DFT results

compound; symmetry; case; theory; cell parameter a [angstrom]; cell length b [angstrom]; c-axis length [angstrom]
As1 Ni1 Ti1; Pnma; axes b < a < c; r2SCAN; 6.213; 3.700; 7.103